Simulation summary

With HSE06@PBE, we obtain for LiOH in P4/nmm a computed minimum direct energy gap of 6.234 eV. Calculations on ZrTe2 in Pa-3 with PBE+D3(BJ) yield a shear modulus (VRH average) of 20.04 GPa, a Hill-averaged Young's modulus of 54.79 GPa, an energy relative to the 1T phase of 296.8 meV/atom, a Poisson's ratio νH in the Hill approximation of 0.367, a vL (polycrystal) of 3.828 km/s and a transverse acoustic velocity vT in polycrystalline form of 1.753 km/s. Calculations on FeAg in R-3m (+1.6% biaxial strain parallel to (10-10)) with WC yield a magnetization M of 1.42 μ_B/atom. With DFT-r2SCAN, we obtain for ScMg2TaS6 in Fm-3m an average DOS within approximately ±0.2 eV of the Fermi level of 0.212 states/eV per atom. Calculations on TaWSe2Te2 in P3m1 with DFT-PBE (remark: doubtful: it includes the strain energy of another functional's geometry) yield an E_f of -0.34 eV/atom. With DFT-r2SCAN, we obtain for GaAlNAs in P3m1 (+2% biaxial strain in the (0001) plane) a lowest optical phonon frequency at Γ (imaginary shown as negative) of 87.93 cm-1. Calculations on WSe3 in P4/nmm with DFT-PBEsol yield a V/N of 33.4 Å3/atom. Calculations on Li2PdO2 in Immm (-1.5% [010] uniaxial strain) with DFT-PBEsol yield a lowest optical phonon frequency at Γ (imaginary shown as negative) of 213.9 cm-1 and an average electronic part of the relative permittivity of 5.506. Calculations on LaZn3C2 in P6/mmm with PET-OMat-S (machine-learned potential) yield a B0 of 109 GPa. Calculations on WSnTe4 in P3m1 with DFT-r2SCAN (remark: doubtful: it includes the strain energy of another functional's geometry) yield an E_f of 0.13 eV/atom. With DFT-PBE, we obtain for ZrHfO4 in Cmmm a V/N of 12.9 Å3/atom. Calculations on InGaPSb in P3m1 with DFT-PBE yield a cell parameter a of 4.273 Å, a cell parameter along the c axis of 7.168 Å, a density ρ of 4.941 g/cm^3, an average nearest-neighbour interatomic distance of 2.594 Å, a shortest Sb–X distance (X in the first shell) of 2.701 Å and a distance from antimony to the furthest atom in its first coordination sphere of 2.766 Å.